Calculated properties

1. Ag2CuSe4Sn [I-4, no. 82], (101) surface plane, Ag-terminated, with Se beneath and, on the other side, Se-terminated, with Ag, Se and Sn beneath: r2SCAN+rVV10 mean E_surf 0.49 J m⁻², mean tensile surface stress τ (in-plane average) 0.0 N/m